We ran HSE06 on Hg2IrF6 (space group P42/mnm) and found that its calculated minimum vertical gap between the valence and conduction bands is 1.92 eV.

When cubic K$_{2}$AcReO$_{6}$ (space group Fm-3m) is calculated with HSE06, the calculated minimum vertical gap between the valence and conduction bands is 3.04 eV, the calculated E$_{g}$ (with SOC) is 2.99 eV and the calculated E$_{g}$^dir (with SOC) is 3.01 eV.

We ran HSE06 on orthorhombic KTaP$_{2}$O$_{6}$(P$_{2}$O$_{7}$) (space group P2$_{1}$2$_{1}$2$_{1}$) and found that its calculated minimum vertical gap between the valence and conduction bands is 5.47 eV, its calculated E$_{g}$ (with SOC) is 5.38 eV and its calculated E$_{g}$^dir (with SOC) is 5.38 eV.

When triclinic KNa$_{2}$P$_{3}$O$_{6}$N$_{3}$H$_{3}$·2H$_{2}$O (space group P-1) is calculated with HSE06, the calculated minimum vertical gap between the valence and conduction bands is 6.72 eV and the calculated E$_{g}$ (with SOC) is 6.67 eV.